First-principles data

formula & system & theory & remark & adsorption energy for molecular (undissociated) adsorption, negative if favorable [eV] \\
\hline
a-WO$_3$ surface (4.1 OH nm⁻²) representing the native oxide of tungsten & HfCl4 adsorbed, 1.46 nm² supercell & rev-vdW-DF2//r2SCAN+rVV10 & not checked against measurements; one patch of a glass that a learned potential made & -1.02 \\
hydroxylated m-ZrO$_2$(-111) with 4.5 bridging OH/nm² & HfCl4 adsorbed on a full inhibitor layer of butylphosphonic acid (bound by BuPO3H2 + OH* → PC4H10O3* + H2O; 4.5 per nm²), 1.33 nm² supercell & optB88-vdW//r2SCAN+rVV10 & not checked against measurements; includes a rearrangement of the surface; the reference layer relaxed to a lower form & -1.28 \\
a-SiO$_2$ slab with 4.1 surface OH per nm² & bis(ethylbenzene)molybdenum adsorbed on a full inhibitor layer of acetic acid (bound by AcOH + OH* → C2H3O2* + H2O; 3.4 per nm²), 1.45 nm² supercell & rev-vdW-DF2//r2SCAN+rVV10 & not checked against measurements; one patch of a glass that a learned potential made; the slab has a lower form & -0.56 \\
clean TiN(100) & bis(tert-butylimido)bis(dimethylamido)molybdenum adsorbed on a full inhibitor layer of butanethiol (bound by BuSH → C4H9S* + ½ H2; 5.6 per nm²), 1.78 nm² supercell & r2SCAN+rVV10 & not checked against measurements; the reference layer relaxed to a lower form & -0.59 \\
pristine W(110) & HfI4 adsorbed on a full inhibitor layer of acetylacetone (enol) (bound by Hacac → C5H7O2* + ½ H2; 2.7 per nm²), 1.48 nm² supercell & rev-vdW-DF2//r2SCAN+rVV10 & not checked against measurements & -0.48 \\
a-Al$_2$O$_3$ slab with 7.2 surface OH per nm² & diethyl disulfide adsorbed, 1.11 nm² supercell & r2SCAN+rVV10 & not checked against measurements; one patch of a glass that a learned potential made; the slab has a lower form & -1.10 \\
pristine Mo(110) & Mo(CO)6 adsorbed on a full inhibitor layer of pyridine (bound by pyridine → C5H4N* + ½ H2; 4.6 per nm²), less one molecule per cell,, 1.54 nm² supercell & optB88-vdW//r2SCAN+rVV10 & not checked against measurements; it binds more strongly between the inhibitors & -0.58 \\
a-HfO$_2$ slab with 6.7 surface OH per nm² & tetrakis(ethylmethylamido)hafnium adsorbed on a full inhibitor layer of butylphosphonic acid (bound by BuPO3H2 + OH* → PC4H10O3* + H2O; 3.3 per nm²), 1.19 nm² supercell & optB88-vdW//r2SCAN+rVV10 & not checked against measurements; one patch of a glass that a learned potential made & -1.11 \\
NH$_2$/NH-terminated amorphous Si$_3$N$_4$ (4.3 NH$_2$/nm², 4.3 NH/nm²) & (diisopropylamino)silane adsorbed, 1.16 nm² supercell & ωB97M-V//r2SCAN+rVV10 & not checked against measurements; one patch of a glass that a learned potential made; the slab has a lower form & -0.78 \\
bare Ru(0001) & tetrakis(tert-butoxo)hafnium adsorbed on a full inhibitor layer of 3-hexyne (bound by hexyne → C6H9* + ½ H2; 3.2 per nm²), 1.57 nm² cell & optB88-vdW//r2SCAN+rVV10 & not checked against measurements & -1.30 \\
bare Cu(111) & H2O adsorbed on a full inhibitor layer of ethanol (bound by EtOH → C2H5O* + ½ H2; 4.7 per nm²), 1.48 nm² cell & RPBE//r2SCAN+rVV10 & r2SCAN+rVV10 missed its lab check on layers' densities and losses; includes a rearrangement of the surface & 0.13 \\
amorphous MoO3 with 4.1 OH per nm² (a model of molybdenum's native oxide) & tris(acetylacetonato)ruthenium adsorbed, 1.46 nm² cell & optB88-vdW//r2SCAN+rVV10 & not checked against measurements; an electron probably moves on adsorption; one patch of a glass that a learned potential made; the adsorbed molecule is an ion & -2.00 \\
a-Ta$_2$O$_5$ slab with 4.7 surface OH per nm² & H2 adsorbed on a full inhibitor layer of bis(dimethylamino)dimethylsilane (bound by SiMe2(NMe2)2 + H* → SiC4H12N* + C2H7N; 3.1 per nm²), 1.27 nm² supercell & r2SCAN+rVV10 & this method missed its lab check on layers' densities and losses; one patch of a glass that a learned potential made; the slab has a lower form & -0.03 \\